(2×2) phase of fcc-site O on Ir(111) at 1/4 ML coverage, W atom (bonded to 5 Cl, and to O of the surface) of intact adsorbed WCl5, θ = 0.98 nm⁻²
functional: r²SCAN+rVV10
remark: a bond of the surface opens
minimum W–Cl bond length: 2.25 Å
length of the longest tungsten–chlorine bond: 2.52 Å
bond length between adsorbate W and surface O: 1.76 Å
height relative to the topmost heavy atom of the surface before adsorption: 2.3 Å